Relaxed structures from a DFT study of Si on Ga's site at the P core of the Lomer edge dislocation in GaP (F-43m)

They can include metastable forms and reference structures, such as a clean host or a free molecule. Learned potentials proposed many of the starting structures, and made any amorphous part.

The defect in the dipole's cell (Ga279P280Si, charge +1), relaxed in r2SCAN:
560
Lattice="19.1433 -19.3605 -1.9294 19.1434 19.3605 1.9258 0 0 15.4207" pbc="T T T"
Ga 19.169 -17.301 -0.002
P 17.365 -15.867 -0.002
P 21.183 -15.92 -0.002
Ga 19.655 -11.772 -0.002
Ga 23.492 -11.807 -0.002
Ga 15.908 -11.669 -0.001
Ga 12.147 -11.505 -0.002
P 25.493 -10.459 -0.003
P 21.593 -10.388 -0.002
P 10.207 -10.255 -0.002
P 14.078 -10.258 -0.002
P 17.82 -10.335 -0.001
Ga 8.293 -6.415 -0.001
Ga 12.117 -6.414 -0.001
Ga 15.869 -6.308 -0.001
Ga 19.589 -6.223 -0.002
Ga 23.451 -6.213 -0.003
Ga 27.387 -6.133 -0.002
Ga 31.331 -6.133 -0.003
P 10.205 -5.16 -0.001
P 6.458 -5.024 -0.001
P 13.953 -5.023 -0.001
P 17.656 -4.836 -0.001
P 21.467 -4.828 -0.002
P 25.359 -4.775 -0.001
P 33.35 -4.773 -0.003
P 29.358 -4.662 -0.002
Ga 8.99 -1.191 -0.001
Ga 11.41 -1.191 -0.002
Ga 5.32 -0.792 0
Ga 15.069 -0.796 -0.001
Ga 1.468 -0.714 0
Ga 18.915 -0.705 -0.022
Ga 22.863 -0.68 -0.023
Ga 35.872 -0.67 -0.003
Ga 26.805 -0.586 -0.001
Ga 31.924 -0.576 -0.003
P 18.787 -18.647 1.926
Ga 21.395 -14.553 1.926
Ga 17.583 -14.507 1.926
P 23.405 -13.202 1.925
P 19.543 -13.138 1.926
P 15.837 -12.993 1.927
Ga 10.207 -8.963 1.926
Ga 14.068 -8.965 1.926
Ga 17.823 -8.996 1.926
Ga 21.597 -8.999 1.925
Ga 25.485 -9.028 1.925
P 8.27 -7.707 1.925
P 12.141 -7.704 1.926
P 15.948 -7.622 1.927
P 19.689 -7.588 1.926
P 23.53 -7.612 1.926
P 27.42 -7.566 1.926
Ga 10.204 -3.882 1.927
Ga 6.574 -3.717 1.927
Ga 13.832 -3.716 1.927
Ga 17.465 -3.467 1.917
Ga 21.28 -3.45 1.921
Ga 25.229 -3.372 1.922
Ga 33.484 -3.375 1.925
Ga 29.366 -3.231 1.926
P 8.448 -2.429 1.927
P 11.96 -2.427 1.927
P 4.916 -2.129 1.927
P 15.49 -2.124 1.927
P 19.29 -2.038 1.912
P 23.135 -2.024 1.921
P 35.559 -2.033 1.924
P 27.159 -1.932 1.928
P 31.554 -1.929 1.925
Ga 7.853 1.829 1.927
Ga 12.542 1.831 1.929
Ga 3.883 2.012 1.928
Ga 16.509 2.013 1.934
Ga 20.37 2.092 1.928
Ga 24.181 2.118 1.933
Ga 34.528 2.119 1.924
Ga 27.704 2.575 1.928
Ga 31.003 2.575 1.925
P 10.205 2.983 1.927
P 5.987 3.33 1.927
P 14.417 3.328 1.929
P 18.358 3.441 1.937
P 22.195 3.491 1.931
P 25.76 3.771 1.927
P 32.944 3.772 1.924
P 29.352 4.122 1.925
Ga 8.27 7.412 1.927
Ga 12.15 7.411 1.925
Ga 16.074 7.547 1.923
Ga 19.901 7.597 1.934
Ga 23.646 7.685 1.922
Ga 27.413 7.854 1.925
P 10.211 8.878 1.926
P 14.073 8.894 1.923
P 17.965 8.972 1.926
P 21.739 9.023 1.924
P 25.477 9.093 1.922
Ga 19.966 13.14 1.926
Ga 23.686 13.052 1.925
Ga 16.112 13.151 1.926
P 18.09 14.533 1.926
P 21.9 14.52 1.926
P 17.66 -4.825 3.848
P 20.762 0.717 3.839
Ga 19.169 -17.301 3.853
P 17.366 -15.867 3.853
P 21.183 -15.92 3.853
Ga 19.656 -11.771 3.853
Ga 23.491 -11.806 3.853
Ga 15.909 -11.668 3.854
Ga 12.149 -11.503 3.855
P 25.491 -10.457 3.853
P 21.592 -10.386 3.853
P 10.209 -10.254 3.854
P 14.08 -10.256 3.855
P 17.821 -10.334 3.854
Ga 8.292 -6.417 3.854
Ga 12.118 -6.414 3.854
Ga 15.874 -6.301 3.851
Ga 19.59 -6.217 3.852
Ga 23.449 -6.207 3.851
Ga 27.382 -6.127 3.852
Ga 31.33 -6.133 3.853
P 10.204 -5.162 3.854
P 6.458 -5.025 3.855
P 13.953 -5.022 3.854
P 21.466 -4.82 3.851
P 25.354 -4.767 3.852
P 33.349 -4.773 3.852
P 29.356 -4.661 3.853
Ga 8.991 -1.191 3.854
Ga 11.411 -1.191 3.854
Ga 5.321 -0.792 3.855
Ga 15.076 -0.789 3.855
Ga 1.468 -0.714 3.855
Ga 18.934 -0.707 3.853
Ga 22.829 -0.664 3.852
Ga 35.873 -0.67 3.852
Ga 26.791 -0.578 3.854
Ga 31.925 -0.576 3.852
P 7.422 0.513 3.855
P 12.98 0.516 3.855
P 3.517 0.666 3.855
P 16.885 0.668 3.855
P 24.659 0.784 3.855
P 34.046 0.785 3.852
P 28.233 1.294 3.853
P 30.474 1.293 3.852
Ga 10.204 4.449 3.854
Ga 6.149 4.713 3.855
Ga 14.257 4.714 3.856
Ga 18.154 4.818 3.864
Ga 21.974 4.858 3.86
Ga 25.662 5.095 3.855
Ga 33.044 5.094 3.852
Ga 29.354 5.369 3.853
P 8.246 5.968 3.854
P 12.165 5.968 3.854
P 16.147 6.158 3.855
P 20.013 6.221 3.855
P 23.722 6.364 3.853
P 27.42 6.572 3.853
P 31.286 6.574 3.853
Ga 10.211 10.322 3.854
Ga 14.079 10.33 3.852
Ga 17.961 10.364 3.855
Ga 21.736 10.366 3.853
Ga 25.488 10.39 3.851
P 16.029 11.746 3.853
P 23.611 11.735 3.852
P 12.145 11.791 3.853
P 19.868 11.769 3.853
Ga 18.274 15.908 3.854
Ga 22.092 15.877 3.854
P 20.273 17.295 3.853
P 18.787 -18.648 5.781
Ga 21.395 -14.553 5.781
Ga 17.584 -14.507 5.781
P 23.405 -13.201 5.78
P 19.543 -13.138 5.781
P 15.837 -12.993 5.781
Ga 10.208 -8.963 5.782
Ga 14.072 -8.96 5.782
Ga 17.823 -8.992 5.781
Ga 21.597 -8.996 5.78
Ga 25.484 -9.025 5.78
P 8.271 -7.707 5.784
P 12.142 -7.703 5.782
P 15.952 -7.614 5.781
P 19.69 -7.584 5.781
P 23.529 -7.609 5.78
P 27.418 -7.563 5.78
Ga 10.203 -3.882 5.781
Ga 6.574 -3.717 5.782
Ga 13.832 -3.715 5.782
Ga 17.46 -3.476 5.781
Ga 21.281 -3.448 5.781
Ga 25.224 -3.37 5.78
Ga 33.484 -3.375 5.78
Ga 29.362 -3.228 5.78
P 8.448 -2.429 5.781
P 11.959 -2.428 5.782
P 4.916 -2.129 5.782
P 15.49 -2.125 5.781
P 19.281 -2.055 5.781
P 23.139 -2.027 5.781
P 35.558 -2.033 5.779
P 27.156 -1.93 5.78
P 31.554 -1.929 5.78
Ga 7.852 1.829 5.782
Ga 12.543 1.832 5.781
Ga 3.883 2.012 5.783
Ga 16.516 2.016 5.781
Ga 20.383 2.067 5.781
Ga 24.178 2.12 5.781
Ga 34.529 2.119 5.779
Ga 27.704 2.576 5.78
Ga 31.004 2.575 5.78
P 10.204 2.983 5.782
P 5.987 3.33 5.782
P 14.417 3.329 5.782
P 18.366 3.44 5.781
P 22.193 3.49 5.781
P 25.76 3.771 5.78
P 32.945 3.771 5.78
P 29.353 4.121 5.78
Ga 8.267 7.413 5.782
Ga 12.145 7.414 5.782
Ga 16.062 7.559 5.781
Ga 19.901 7.594 5.781
Ga 23.65 7.693 5.78
Ga 27.414 7.856 5.78
P 10.207 8.88 5.782
P 14.065 8.902 5.782
P 17.964 8.971 5.781
P 21.738 9.024 5.781
P 25.481 9.099 5.78
Ga 19.966 13.139 5.781
Ga 23.686 13.05 5.78
Ga 16.111 13.151 5.782
P 18.09 14.532 5.781
P 21.9 14.519 5.781
Ga 19.169 -17.301 7.708
P 17.365 -15.868 7.708
P 21.183 -15.92 7.708
Ga 19.656 -11.771 7.708
Ga 23.492 -11.806 7.708
Ga 15.909 -11.668 7.709
Ga 12.148 -11.504 7.709
P 25.492 -10.457 7.707
P 21.593 -10.387 7.707
P 10.207 -10.254 7.71
P 14.079 -10.257 7.708
P 17.821 -10.334 7.708
Ga 8.293 -6.414 7.71
Ga 12.118 -6.413 7.709
Ga 15.874 -6.301 7.712
Ga 19.59 -6.216 7.709
Ga 23.449 -6.206 7.709
Ga 27.382 -6.127 7.708
Ga 31.329 -6.132 7.708
P 10.206 -5.16 7.71
P 6.458 -5.024 7.71
P 13.954 -5.021 7.709
P 17.66 -4.825 7.714
P 21.466 -4.819 7.71
P 25.353 -4.767 7.709
P 33.349 -4.773 7.708
P 29.356 -4.66 7.707
Ga 8.991 -1.191 7.709
Ga 11.411 -1.191 7.709
Ga 5.321 -0.792 7.71
Ga 15.077 -0.789 7.707
Ga 1.468 -0.714 7.71
Ga 18.934 -0.707 7.708
Ga 22.829 -0.664 7.709
Ga 35.873 -0.67 7.707
Ga 26.791 -0.578 7.707
Ga 31.925 -0.576 7.707
P 7.422 0.513 7.709
P 12.98 0.516 7.708
P 3.517 0.666 7.71
P 16.885 0.668 7.706
P 20.762 0.717 7.722
P 24.658 0.784 7.706
P 34.047 0.785 7.707
P 28.233 1.294 7.706
P 30.473 1.293 7.708
Ga 10.204 4.449 7.709
Ga 6.149 4.713 7.71
Ga 14.257 4.714 7.707
Ga 18.154 4.818 7.699
Ga 21.974 4.859 7.701
Ga 25.662 5.095 7.706
Ga 33.044 5.094 7.707
Ga 29.354 5.369 7.707
P 8.246 5.968 7.71
P 12.165 5.968 7.709
P 16.147 6.158 7.707
P 20.013 6.221 7.707
P 23.722 6.364 7.708
P 27.42 6.572 7.708
P 31.286 6.574 7.707
Ga 10.21 10.324 7.71
Ga 14.078 10.33 7.711
Ga 17.961 10.364 7.708
Ga 21.736 10.366 7.708
Ga 25.488 10.39 7.71
P 16.029 11.746 7.71
P 23.611 11.735 7.709
P 12.145 11.791 7.711
P 19.868 11.769 7.709
Ga 18.274 15.908 7.708
Ga 22.092 15.877 7.708
P 20.273 17.295 7.708
P 18.787 -18.647 9.636
Ga 21.396 -14.553 9.636
Ga 17.583 -14.507 9.636
P 23.406 -13.202 9.635
P 19.543 -13.139 9.635
P 15.836 -12.993 9.636
Ga 10.207 -8.963 9.637
Ga 14.069 -8.965 9.636
Ga 17.823 -8.996 9.636
Ga 21.597 -8.999 9.635
Ga 25.486 -9.028 9.635
P 8.272 -7.705 9.637
P 12.141 -7.703 9.636
P 15.948 -7.621 9.636
P 19.689 -7.588 9.635
P 23.531 -7.612 9.635
P 27.421 -7.566 9.634
Ga 10.205 -3.881 9.637
Ga 6.574 -3.716 9.637
Ga 13.833 -3.716 9.636
Ga 17.466 -3.467 9.644
Ga 21.28 -3.45 9.64
Ga 25.229 -3.372 9.638
Ga 33.484 -3.375 9.635
Ga 29.366 -3.231 9.634
P 8.448 -2.429 9.636
P 11.96 -2.426 9.637
P 4.916 -2.129 9.638
P 15.49 -2.124 9.635
P 19.29 -2.038 9.649
P 23.135 -2.024 9.641
P 35.559 -2.033 9.635
P 27.159 -1.932 9.633
P 31.554 -1.929 9.635
Ga 7.853 1.828 9.637
Ga 12.542 1.831 9.634
Ga 3.883 2.012 9.638
Ga 16.509 2.013 9.628
Ga 20.37 2.092 9.633
Ga 24.181 2.119 9.628
Ga 34.528 2.119 9.634
Ga 27.704 2.575 9.632
Ga 31.002 2.574 9.635
P 10.205 2.983 9.636
P 5.987 3.33 9.637
P 14.417 3.328 9.634
P 18.358 3.441 9.625
P 22.195 3.491 9.631
P 25.759 3.771 9.633
P 32.944 3.771 9.635
P 29.352 4.121 9.635
Ga 8.269 7.413 9.637
Ga 12.149 7.411 9.638
Ga 16.073 7.547 9.64
Ga 19.901 7.597 9.628
Ga 23.646 7.685 9.638
Ga 27.413 7.855 9.635
P 10.21 8.878 9.637
P 14.073 8.895 9.64
P 17.965 8.972 9.637
P 21.739 9.024 9.637
P 25.477 9.093 9.639
Ga 19.966 13.14 9.636
Ga 23.686 13.052 9.635
Ga 16.112 13.151 9.637
P 18.09 14.533 9.636
P 21.9 14.52 9.636
Ga 18.187 4.8 11.546
Ga 21.96 4.856 11.543
Ga 19.168 -17.301 11.564
P 17.363 -15.868 11.563
P 21.182 -15.92 11.563
Ga 19.656 -11.772 11.563
Ga 23.493 -11.807 11.563
Ga 15.908 -11.669 11.564
Ga 12.147 -11.504 11.564
P 25.494 -10.459 11.562
P 21.593 -10.388 11.563
P 10.207 -10.254 11.564
P 14.078 -10.258 11.564
P 17.82 -10.335 11.563
Ga 8.293 -6.414 11.565
Ga 12.117 -6.414 11.564
Ga 15.869 -6.308 11.563
Ga 19.589 -6.223 11.563
Ga 23.451 -6.213 11.563
Ga 27.387 -6.133 11.562
Ga 31.331 -6.133 11.562
P 10.205 -5.16 11.564
P 6.458 -5.024 11.565
P 13.953 -5.023 11.564
P 17.656 -4.836 11.563
P 21.467 -4.828 11.563
P 25.359 -4.775 11.561
P 33.35 -4.773 11.563
P 29.358 -4.662 11.562
Ga 8.99 -1.191 11.564
Ga 11.41 -1.191 11.566
Ga 5.321 -0.792 11.565
Ga 15.069 -0.796 11.563
Ga 1.468 -0.714 11.566
Ga 18.915 -0.705 11.584
Ga 22.862 -0.679 11.584
Ga 35.872 -0.67 11.562
Ga 26.805 -0.586 11.561
Ga 31.924 -0.576 11.562
P 7.422 0.514 11.565
P 12.982 0.515 11.562
P 3.517 0.666 11.566
P 16.878 0.664 11.556
P 20.744 0.761 11.622
P 24.668 0.785 11.557
P 34.045 0.786 11.562
P 28.231 1.296 11.562
P 30.471 1.293 11.563
Ga 10.209 4.448 11.565
Ga 6.151 4.713 11.565
Ga 14.268 4.708 11.564
Ga 25.662 5.093 11.559
Ga 33.043 5.094 11.562
Ga 29.352 5.368 11.562
P 8.25 5.967 11.565
P 12.174 5.964 11.566
P 16.168 6.139 11.573
P 20.017 6.228 11.563
P 23.717 6.353 11.572
P 27.418 6.572 11.563
P 31.284 6.573 11.562
Ga 10.212 10.322 11.564
Ga 14.08 10.331 11.565
Ga 17.962 10.365 11.564
Ga 21.735 10.368 11.562
Ga 25.489 10.393 11.563
P 16.03 11.746 11.564
P 23.611 11.736 11.563
P 12.146 11.791 11.565
P 19.869 11.771 11.564
Ga 18.275 15.909 11.564
Ga 22.092 15.878 11.564
P 20.273 17.296 11.564
P 18.786 -18.647 13.491
Ga 21.396 -14.553 13.491
Ga 17.583 -14.507 13.491
P 23.406 -13.202 13.49
P 19.543 -13.139 13.491
P 15.836 -12.994 13.491
Ga 10.207 -8.963 13.492
Ga 14.068 -8.965 13.492
Ga 17.822 -8.997 13.491
Ga 21.597 -9 13.491
Ga 25.487 -9.029 13.49
P 8.272 -7.705 13.492
P 12.141 -7.703 13.492
P 15.948 -7.622 13.492
P 19.689 -7.59 13.491
P 23.531 -7.614 13.49
P 27.421 -7.567 13.49
Ga 10.203 -3.881 13.492
Ga 6.574 -3.716 13.492
Ga 13.831 -3.718 13.492
Ga 17.453 -3.487 13.491
Ga 21.28 -3.462 13.491
Ga 25.244 -3.388 13.49
Ga 33.485 -3.375 13.49
Ga 29.369 -3.233 13.49
P 8.448 -2.429 13.492
P 11.96 -2.428 13.492
P 4.916 -2.129 13.493
P 15.489 -2.126 13.491
P 19.277 -2.066 13.491
P 23.149 -2.051 13.491
P 35.559 -2.033 13.49
P 27.163 -1.934 13.49
P 31.555 -1.93 13.49
Ga 7.855 1.828 13.492
Ga 12.564 1.828 13.492
Ga 3.883 2.012 13.493
Ga 16.543 1.987 13.491
Si 20.424 2.063 13.491
Ga 24.194 2.091 13.491
Ga 34.525 2.12 13.489
Ga 27.692 2.573 13.49
Ga 30.996 2.577 13.49
P 10.216 2.983 13.492
P 5.989 3.33 13.492
P 14.453 3.325 13.492
P 18.459 3.383 13.491
P 22.161 3.457 13.491
P 25.742 3.773 13.491
P 32.94 3.772 13.49
P 29.341 4.12 13.49
Ga 8.271 7.412 13.492
Ga 12.15 7.411 13.492
Ga 16.073 7.55 13.492
Ga 19.903 7.6 13.491
Ga 23.649 7.693 13.491
Ga 27.413 7.855 13.49
P 10.211 8.878 13.492
P 14.073 8.895 13.492
P 17.966 8.972 13.492
P 21.74 9.027 13.491
P 25.48 9.098 13.491
Ga 19.967 13.141 13.491
Ga 23.686 13.052 13.491
Ga 16.113 13.151 13.492
P 18.09 14.533 13.492
P 21.9 14.52 13.491
P 7.422 0.514 15.42
P 12.981 0.515 15.422
P 3.517 0.666 15.421
P 16.878 0.664 15.426
P 20.745 0.761 15.359
P 24.668 0.785 15.425
P 34.045 0.786 15.417
P 28.231 1.296 15.419
P 30.471 1.293 15.417
Ga 10.209 4.447 15.419
Ga 6.151 4.712 15.42
Ga 14.268 4.708 15.42
Ga 18.187 4.8 15.437
Ga 21.96 4.857 15.44
Ga 25.662 5.093 15.422
Ga 33.043 5.094 15.418
Ga 29.352 5.368 15.418
P 8.25 5.967 15.42
P 12.174 5.964 15.418
P 16.168 6.139 15.41
P 20.017 6.229 15.42
P 23.717 6.353 15.409
P 27.418 6.572 15.418
P 31.284 6.573 15.417
Ga 10.212 10.322 15.419
Ga 14.08 10.33 15.419
Ga 17.962 10.365 15.42
Ga 21.735 10.368 15.42
Ga 25.489 10.393 15.418
P 16.03 11.746 15.419
P 23.611 11.736 15.418
P 12.146 11.791 15.419
P 19.869 11.771 15.419
Ga 18.275 15.909 15.419
Ga 22.092 15.878 15.419
P 20.273 17.296 15.419
